At the G0W0 from r2SCAN level, BiSe2 [C2/m, #12] (start: r²SCAN, carriers: electrons) shows a minimum eigenvalue of the G0W0 electron effective mass tensor of 0.11 m_e, an electron effective mass m* from one-shot GW along the axis of largest mass of 0.65 m_e, an assured G0W0 electron DOS effective mass of 0.25 m_e, a G0W0 Fermi surface complexity factor for electrons of 1.2 and an assured electron complexity factor (G0W0) of 1.2.